According to PET-OMAD-S (machine-learned potential), ordered Cd0.4Hg0.4Zn0.2Te [R3m] has a lowest optical phonon at the zone centre (negative if imaginary) of 15.64 cm⁻¹.